Relaxed structures from a DFT study of interstitial Be at the Ga core of the 30° Shockley partial in GaSb (F-43m)

They can include metastable forms and reference structures, such as a clean host or a free molecule. Learned potentials proposed many of the starting structures, and made any amorphous part.

The defect in the perfect supercell (BeGa288Sb288), relaxed in r2SCAN:
577
Lattice="22.5373 -21.2484 0 22.5373 21.2484 0 0 0 17.3492" pbc="T T T"
Sb 22.538 -18.591 0.002
Ga 25.042 -17.707 0.002
Sb 25.04 -15.051 0.002
Sb 17.528 -15.047 0.002
Ga 20.032 -14.162 0.002
Ga 27.543 -14.167 0.002
Sb 12.52 -11.507 0.001
Sb 20.032 -11.507 0.002
Sb 27.543 -11.511 0.002
Ga 15.024 -10.621 0.001
Ga 22.535 -10.623 0.002
Ga 30.047 -10.627 0.002
Sb 15.024 -7.966 0.002
Sb 22.535 -7.968 0.002
Sb 30.04 -7.97 0.004
Ga 10.017 -7.082 0.002
Ga 17.528 -7.081 0.001
Ga 25.039 -7.083 0.001
Ga 32.539 -7.083 0.01
Sb 10.017 -4.427 0.002
Sb 17.527 -4.425 0.001
Sb 25.037 -4.427 0.003
Sb 32.545 -4.428 0.003
Sb 40.085 -4.428 0.024
Ga 5.013 -3.542 0.004
Ga 12.52 -3.542 0.002
Ga 20.031 -3.541 0.001
Ga 27.539 -3.541 0.004
Ga 35.051 -3.536 0.008
Sb 5.009 -0.886 0.002
Sb 12.52 -0.886 0.002
Sb 20.032 -0.886 0.001
Sb 27.544 -0.886 0.001
Sb 35.056 -0.877 0.002
Sb 42.573 -0.883 0.002
Ga 0.003 0.002 0.002
Ga 7.513 -0.001 0.002
Ga 15.024 -0.001 0.001
Ga 22.536 -0.001 0
Ga 30.047 0 0.002
Ga 37.556 0.015 0.01
Sb 7.512 2.655 0.002
Sb 15.024 2.655 0.001
Sb 22.537 2.655 -0.001
Sb 30.048 2.656 0.001
Sb 37.559 2.667 0.003
Ga 10.016 3.539 0.002
Ga 17.53 3.536 0.002
Ga 25.041 3.54 -0.001
Ga 32.55 3.547 0.004
Ga 40.066 3.546 0.001
Sb 10.015 6.194 0.002
Sb 17.532 6.191 0.003
Sb 25.042 6.196 -0.001
Sb 32.552 6.201 0.002
Ga 12.519 7.079 0.001
Ga 20.036 7.076 0.001
Ga 27.546 7.082 0
Ga 35.056 7.086 0.001
Sb 12.519 9.735 0.002
Sb 20.037 9.731 0.004
Sb 27.547 9.737 0
Ga 15.028 10.608 0.007
Ga 22.539 10.622 -0.001
Ga 30.05 10.625 0.001
Sb 15.032 13.263 0.025
Sb 22.545 13.279 0.004
Sb 30.051 13.281 0.001
Ga 17.531 14.164 0.004
Ga 25.049 14.165 0.003
Sb 25.049 16.82 0.005
Ga 20.05 17.709 0.006
Ga 21.285 -17.705 2.171
Sb 28.796 -15.052 2.171
Sb 21.283 -15.049 2.171
Ga 16.275 -14.162 2.17
Ga 23.787 -14.165 2.171
Sb 16.276 -11.507 2.17
Sb 23.787 -11.509 2.171
Sb 31.299 -11.513 2.17
Ga 11.268 -10.623 2.17
Ga 18.779 -10.621 2.17
Ga 26.29 -10.625 2.17
Sb 11.269 -7.968 2.17
Sb 18.779 -7.966 2.17
Sb 26.288 -7.969 2.171
Sb 33.803 -7.971 2.171
Ga 13.772 -7.082 2.171
Ga 21.283 -7.082 2.17
Ga 28.791 -7.084 2.172
Ga 36.306 -7.083 2.179
Sb 6.265 -4.428 2.172
Sb 13.772 -4.427 2.17
Sb 21.281 -4.426 2.17
Sb 28.791 -4.428 2.172
Sb 36.311 -4.429 2.172
Ga 8.767 -3.543 2.171
Ga 16.276 -3.541 2.17
Ga 23.784 -3.541 2.17
Ga 31.296 -3.543 2.172
Ga 38.812 -3.539 2.177
Sb 1.254 -0.885 2.171
Sb 8.764 -0.887 2.171
Sb 16.276 -0.886 2.17
Sb 23.788 -0.886 2.169
Sb 31.301 -0.887 2.169
Sb 38.815 -0.883 2.17
Ga 3.758 0 2.171
Ga 11.268 -0.002 2.171
Ga 18.78 -0.003 2.17
Ga 26.292 0 2.169
Ga 33.803 0.005 2.171
Ga 41.319 0.003 2.17
Sb 3.757 2.656 2.171
Sb 11.268 2.653 2.17
Sb 18.782 2.651 2.17
Sb 26.292 2.655 2.168
Sb 33.803 2.661 2.171
Sb 41.318 2.659 2.17
Ga 6.261 3.54 2.171
Ga 13.772 3.538 2.169
Ga 21.285 3.538 2.169
Ga 28.796 3.54 2.169
Ga 36.307 3.548 2.172
Sb 13.772 6.194 2.17
Sb 21.287 6.193 2.169
Sb 28.797 6.196 2.169
Sb 36.308 6.202 2.171
Ga 8.763 7.08 2.171
Ga 16.278 7.074 2.171
Ga 23.79 7.08 2.168
Ga 31.299 7.087 2.169
Sb 16.281 9.729 2.173
Sb 23.792 9.736 2.167
Sb 31.301 9.741 2.169
Ga 11.266 10.621 2.17
Ga 18.782 10.621 2.169
Ga 26.295 10.622 2.169
Sb 18.785 13.277 2.17
Sb 26.297 13.278 2.171
Ga 21.288 14.165 2.169
Ga 28.8 14.165 2.171
Sb 21.295 16.82 2.173
Ga 23.797 17.707 2.172
Sb 22.537 -18.591 4.339
Ga 25.041 -17.706 4.339
Sb 25.04 -15.051 4.339
Sb 17.527 -15.049 4.339
Ga 20.031 -14.163 4.339
Ga 27.544 -14.167 4.339
Sb 12.52 -11.507 4.338
Sb 20.031 -11.508 4.339
Sb 27.543 -11.511 4.339
Ga 15.024 -10.622 4.339
Ga 22.535 -10.623 4.339
Ga 30.047 -10.626 4.339
Sb 15.024 -7.967 4.339
Sb 22.533 -7.967 4.339
Sb 30.046 -7.971 4.338
Ga 10.018 -7.084 4.339
Ga 17.528 -7.081 4.339
Ga 25.035 -7.083 4.339
Ga 32.55 -7.085 4.338
Sb 10.019 -4.429 4.339
Sb 17.527 -4.426 4.339
Sb 25.034 -4.427 4.338
Sb 32.553 -4.429 4.338
Sb 40.068 -4.429 4.336
Ga 5.013 -3.542 4.339
Ga 12.521 -3.543 4.34
Ga 20.031 -3.542 4.339
Ga 27.537 -3.542 4.338
Ga 35.056 -3.541 4.338
Sb 5.009 -0.887 4.339
Sb 12.52 -0.888 4.339
Sb 20.032 -0.887 4.338
Sb 27.544 -0.887 4.337
Sb 35.058 -0.885 4.337
Sb 42.572 -0.884 4.338
Ga 0.001 0.002 4.339
Ga 7.512 -0.002 4.339
Ga 15.023 -0.002 4.339
Ga 22.536 -0.002 4.338
Ga 30.049 -0.001 4.337
Ga 37.56 0.003 4.337
Sb 7.512 2.654 4.339
Sb 15.024 2.653 4.338
Sb 22.537 2.653 4.337
Sb 30.049 2.655 4.337
Sb 37.561 2.659 4.338
Ga 10.016 3.538 4.339
Ga 17.529 3.535 4.338
Ga 25.04 3.54 4.337
Ga 32.55 3.548 4.338
Ga 40.065 3.544 4.338
Sb 10.015 6.194 4.339
Sb 17.532 6.19 4.337
Sb 25.042 6.195 4.336
Sb 32.551 6.203 4.338
Ga 12.519 7.079 4.338
Ga 20.034 7.079 4.336
Ga 27.546 7.081 4.338
Ga 35.055 7.087 4.338
Sb 12.519 9.735 4.337
Sb 20.037 9.735 4.336
Sb 27.547 9.736 4.337
Ga 15.024 10.62 4.337
Ga 22.54 10.621 4.336
Ga 30.05 10.624 4.338
Sb 15.027 13.277 4.337
Sb 22.54 13.277 4.337
Sb 30.052 13.279 4.338
Ga 17.53 14.164 4.337
Ga 25.044 14.164 4.338
Sb 25.049 16.82 4.339
Ga 20.035 17.709 4.337
Ga 21.285 -17.705 6.507
Sb 28.796 -15.053 6.507
Sb 21.283 -15.049 6.507
Ga 16.275 -14.162 6.507
Ga 23.787 -14.165 6.507
Sb 16.276 -11.507 6.507
Sb 23.786 -11.509 6.507
Sb 31.299 -11.513 6.507
Ga 11.268 -10.624 6.508
Ga 18.779 -10.621 6.508
Ga 26.29 -10.625 6.507
Sb 11.269 -7.968 6.508
Sb 18.779 -7.966 6.508
Sb 26.288 -7.969 6.506
Sb 33.803 -7.972 6.506
Ga 13.772 -7.083 6.508
Ga 21.283 -7.081 6.508
Ga 28.79 -7.084 6.504
Ga 36.306 -7.083 6.496
Sb 6.265 -4.428 6.507
Sb 13.772 -4.428 6.508
Sb 21.282 -4.426 6.508
Sb 28.79 -4.429 6.504
Sb 36.31 -4.429 6.503
Ga 8.767 -3.543 6.507
Ga 16.275 -3.541 6.508
Ga 23.784 -3.541 6.507
Ga 31.294 -3.543 6.503
Ga 38.811 -3.539 6.494
Sb 1.253 -0.885 6.507
Sb 8.764 -0.888 6.508
Sb 16.276 -0.886 6.507
Sb 23.788 -0.886 6.506
Sb 31.301 -0.887 6.505
Sb 38.814 -0.883 6.505
Ga 3.757 0 6.508
Ga 11.268 -0.003 6.508
Ga 18.78 -0.003 6.507
Ga 26.292 0 6.505
Ga 33.803 0.005 6.502
Ga 41.319 0.003 6.505
Sb 3.756 2.655 6.507
Sb 11.268 2.652 6.507
Sb 18.782 2.651 6.505
Sb 26.292 2.655 6.505
Sb 33.803 2.662 6.503
Sb 41.318 2.659 6.506
Ga 6.26 3.54 6.507
Ga 13.772 3.537 6.507
Ga 21.285 3.538 6.505
Ga 28.796 3.54 6.505
Ga 36.307 3.547 6.503
Sb 13.772 6.193 6.506
Sb 21.287 6.193 6.504
Sb 28.797 6.196 6.506
Sb 36.308 6.201 6.506
Ga 8.763 7.08 6.507
Ga 16.278 7.074 6.504
Ga 23.79 7.08 6.505
Ga 31.299 7.086 6.506
Sb 16.281 9.729 6.501
Sb 23.792 9.736 6.505
Sb 31.301 9.74 6.507
Ga 11.265 10.62 6.505
Ga 18.783 10.62 6.503
Ga 26.296 10.622 6.506
Sb 18.784 13.276 6.503
Sb 26.298 13.278 6.505
Ga 21.288 14.165 6.504
Ga 28.8 14.165 6.506
Sb 21.294 16.82 6.502
Ga 23.796 17.707 6.504
Sb 40.083 -4.429 8.648
Sb 15.031 13.262 8.65
Sb 22.537 -18.591 8.675
Ga 25.041 -17.707 8.676
Sb 25.039 -15.052 8.676
Sb 17.528 -15.048 8.675
Ga 20.032 -14.162 8.676
Ga 27.543 -14.168 8.676
Sb 12.52 -11.508 8.676
Sb 20.031 -11.507 8.676
Sb 27.542 -11.512 8.675
Ga 15.024 -10.622 8.676
Ga 22.535 -10.623 8.676
Ga 30.046 -10.627 8.675
Sb 15.024 -7.967 8.677
Sb 22.535 -7.968 8.676
Sb 30.039 -7.971 8.673
Ga 10.017 -7.083 8.676
Ga 17.528 -7.081 8.677
Ga 25.038 -7.083 8.676
Ga 32.538 -7.084 8.666
Sb 10.017 -4.428 8.677
Sb 17.528 -4.425 8.677
Sb 25.036 -4.428 8.674
Sb 32.544 -4.429 8.671
Ga 5.013 -3.542 8.675
Ga 12.52 -3.543 8.677
Ga 20.031 -3.541 8.677
Ga 27.538 -3.542 8.671
Ga 35.049 -3.538 8.668
Sb 5.008 -0.887 8.676
Sb 12.52 -0.887 8.677
Sb 20.032 -0.886 8.676
Sb 27.543 -0.886 8.673
Sb 35.054 -0.878 8.67
Sb 42.571 -0.884 8.674
Ga 0.001 0.001 8.675
Ga 7.512 -0.002 8.676
Ga 15.023 -0.001 8.676
Ga 22.536 -0.001 8.675
Ga 30.047 0 8.673
Ga 37.555 0.013 8.665
Sb 7.511 2.654 8.676
Sb 15.024 2.654 8.676
Sb 22.537 2.655 8.674
Sb 30.048 2.655 8.674
Sb 37.559 2.665 8.673
Ga 10.016 3.538 8.676
Ga 17.529 3.535 8.673
Ga 25.041 3.54 8.674
Ga 32.55 3.546 8.671
Ga 40.065 3.545 8.675
Sb 10.014 6.193 8.675
Sb 17.53 6.19 8.672
Sb 25.042 6.195 8.674
Sb 32.552 6.2 8.673
Ga 12.519 7.077 8.675
Ga 20.035 7.076 8.672
Ga 27.545 7.081 8.674
Ga 35.056 7.085 8.675
Sb 12.519 9.733 8.673
Sb 20.037 9.73 8.668
Sb 27.547 9.737 8.675
Ga 15.027 10.606 8.668
Ga 22.54 10.622 8.673
Ga 30.05 10.624 8.675
Sb 22.545 13.278 8.668
Sb 30.051 13.28 8.676
Ga 17.532 14.162 8.67
Ga 25.048 14.165 8.673
Sb 25.048 16.82 8.673
Ga 20.048 17.709 8.668
Ga 21.288 -17.701 10.844
Sb 28.793 -15.055 10.845
Sb 21.285 -15.047 10.845
Ga 16.276 -14.162 10.844
Ga 23.789 -14.164 10.844
Sb 16.276 -11.507 10.845
Sb 23.787 -11.509 10.845
Sb 31.294 -11.518 10.845
Ga 11.268 -10.623 10.844
Ga 18.78 -10.621 10.845
Ga 26.291 -10.625 10.844
Sb 11.269 -7.968 10.845
Sb 18.78 -7.966 10.845
Sb 26.289 -7.97 10.844
Sb 33.776 -7.986 10.837
Ga 13.772 -7.082 10.845
Ga 21.284 -7.082 10.845
Ga 28.792 -7.085 10.844
Ga 36.283 -7.12 10.8
Sb 6.261 -4.427 10.845
Sb 13.772 -4.426 10.846
Sb 21.283 -4.426 10.845
Sb 28.786 -4.429 10.839
Ga 8.765 -3.542 10.845
Ga 16.276 -3.541 10.845
Ga 23.787 -3.542 10.844
Ga 31.285 -3.541 10.833
Ga 38.841 -3.505 10.799
Sb 1.252 -0.885 10.844
Sb 8.764 -0.887 10.845
Sb 16.276 -0.885 10.845
Sb 23.788 -0.886 10.843
Sb 31.298 -0.885 10.842
Sb 38.816 -0.853 10.836
Ga 3.756 -0.001 10.845
Ga 11.268 -0.001 10.845
Ga 18.78 -0.001 10.845
Ga 26.292 -0.001 10.842
Ga 33.798 0.013 10.832
Ga 41.328 0.013 10.843
Sb 3.754 2.655 10.845
Sb 11.267 2.654 10.845
Sb 18.781 2.654 10.844
Sb 26.293 2.654 10.842
Sb 33.803 2.664 10.839
Sb 41.321 2.665 10.845
Ga 6.258 3.538 10.844
Ga 13.771 3.539 10.844
Ga 21.285 3.539 10.843
Ga 28.796 3.541 10.842
Ga 36.308 3.546 10.843
Sb 13.771 6.195 10.844
Sb 21.286 6.195 10.843
Sb 28.798 6.196 10.843
Sb 36.309 6.201 10.844
Ga 8.759 7.075 10.844
Ga 16.278 7.074 10.841
Ga 23.79 7.081 10.843
Ga 31.301 7.084 10.843
Sb 16.282 9.728 10.837
Sb 23.791 9.737 10.842
Sb 31.302 9.739 10.844
Ga 11.26 10.607 10.842
Ga 18.786 10.609 10.837
Ga 26.295 10.623 10.843
Sb 18.803 13.265 10.824
Sb 26.296 13.279 10.844
Ga 21.302 14.165 10.837
Ga 28.799 14.166 10.844
Sb 21.296 16.82 10.836
Ga 23.797 17.707 10.842
Sb 36.332 -4.443 10.883
Sb 22.54 -18.586 13.013
Ga 25.043 -17.704 13.014
Sb 17.528 -15.046 13.013
Sb 25.041 -15.049 13.013
Ga 20.032 -14.162 13.013
Ga 27.544 -14.166 13.014
Sb 12.52 -11.508 13.013
Sb 20.032 -11.507 13.013
Sb 27.542 -11.511 13.013
Ga 15.024 -10.622 13.013
Ga 22.536 -10.623 13.014
Ga 30.046 -10.627 13.013
Sb 15.024 -7.967 13.014
Sb 22.535 -7.968 13.014
Sb 30.044 -7.971 13.013
Ga 10.017 -7.082 13.013
Ga 17.528 -7.081 13.014
Ga 25.038 -7.083 13.013
Ga 32.547 -7.084 13.013
Be 37.576 -5.32 13.018
Sb 10.017 -4.426 13.014
Sb 17.528 -4.426 13.014
Sb 25.038 -4.427 13.013
Sb 32.517 -4.428 13.012
Sb 40.037 -4.438 13.012
Ga 5.009 -3.542 13.014
Ga 12.521 -3.541 13.014
Ga 20.032 -3.541 13.014
Ga 27.542 -3.542 13.012
Ga 35.002 -3.504 13.012
Sb 5.007 -0.887 13.013
Sb 12.52 -0.885 13.014
Sb 20.033 -0.886 13.013
Sb 27.544 -0.886 13.012
Sb 35.046 -0.852 13.011
Sb 42.575 -0.874 13.012
Ga 0.005 0.007 13.014
Ga 7.511 -0.003 13.014
Ga 15.024 0 13.013
Ga 22.537 -0.001 13.012
Ga 30.047 0 13.011
Ga 37.559 0.008 13.013
Sb 7.509 2.651 13.013
Sb 15.025 2.656 13.013
Sb 22.538 2.654 13.011
Sb 30.048 2.656 13.011
Sb 37.561 2.663 13.013
Ga 10.012 3.536 13.013
Ga 17.529 3.54 13.012
Ga 25.041 3.54 13.011
Ga 32.551 3.543 13.012
Ga 40.066 3.547 13.013
Sb 10.011 6.19 13.013
Sb 17.53 6.196 13.012
Sb 25.043 6.196 13.011
Sb 32.552 6.199 13.012
Ga 12.515 7.075 13.013
Ga 20.034 7.08 13.011
Ga 27.546 7.082 13.012
Ga 35.056 7.086 13.013
Sb 12.512 9.729 13.012
Sb 20.036 9.736 13.011
Sb 27.547 9.738 13.012
Ga 15.025 10.596 13.013
Ga 22.541 10.621 13.011
Ga 30.051 10.625 13.012
Sb 15.024 13.311 13.01
Sb 22.542 13.278 13.011
Sb 30.051 13.28 13.013
Ga 17.578 14.129 13.011
Ga 25.046 14.165 13.012
Sb 25.043 16.82 13.013
Ga 20.059 17.717 13.012
Sb 36.331 -4.442 15.142
Ga 21.289 -17.7 15.183
Sb 28.793 -15.055 15.182
Sb 21.286 -15.046 15.182
Ga 16.276 -14.162 15.182
Ga 23.79 -14.163 15.183
Sb 16.276 -11.507 15.182
Sb 23.788 -11.509 15.183
Sb 31.294 -11.518 15.181
Ga 11.268 -10.622 15.182
Ga 18.78 -10.622 15.182
Ga 26.291 -10.625 15.183
Sb 11.269 -7.967 15.182
Sb 18.78 -7.966 15.182
Sb 26.29 -7.969 15.182
Sb 33.777 -7.984 15.189
Ga 13.772 -7.081 15.182
Ga 21.284 -7.082 15.182
Ga 28.793 -7.084 15.182
Ga 36.285 -7.121 15.222
Sb 6.262 -4.427 15.182
Sb 13.772 -4.426 15.182
Sb 21.284 -4.426 15.182
Sb 28.787 -4.429 15.185
Ga 8.765 -3.542 15.182
Ga 16.276 -3.54 15.182
Ga 23.787 -3.542 15.182
Ga 31.286 -3.54 15.19
Ga 38.84 -3.503 15.222
Sb 1.253 -0.886 15.182
Sb 8.764 -0.886 15.182
Sb 16.276 -0.885 15.182
Sb 23.788 -0.886 15.181
Sb 31.299 -0.884 15.181
Sb 38.819 -0.851 15.189
Ga 3.756 -0.001 15.183
Ga 11.268 -0.001 15.182
Ga 18.781 0 15.181
Ga 26.292 -0.001 15.181
Ga 33.798 0.014 15.19
Ga 41.33 0.015 15.182
Sb 3.755 2.654 15.182
Sb 11.268 2.655 15.182
Sb 18.781 2.655 15.181
Sb 26.293 2.655 15.18
Sb 33.803 2.666 15.185
Sb 41.322 2.667 15.181
Ga 6.258 3.538 15.183
Ga 13.772 3.54 15.181
Ga 21.285 3.539 15.18
Ga 28.797 3.541 15.181
Ga 36.308 3.547 15.182
Sb 13.772 6.196 15.181
Sb 21.287 6.195 15.18
Sb 28.798 6.196 15.181
Sb 36.309 6.202 15.182
Ga 8.759 7.075 15.183
Ga 16.278 7.075 15.184
Ga 23.791 7.081 15.18
Ga 31.301 7.084 15.181
Sb 16.282 9.729 15.187
Sb 23.792 9.737 15.18
Sb 31.302 9.74 15.181
Ga 11.26 10.609 15.181
Ga 18.787 10.61 15.185
Ga 26.296 10.623 15.181
Sb 18.802 13.266 15.2
Sb 26.297 13.279 15.181
Ga 21.302 14.166 15.184
Ga 28.8 14.166 15.181
Sb 21.296 16.82 15.186
Ga 23.798 17.707 15.185
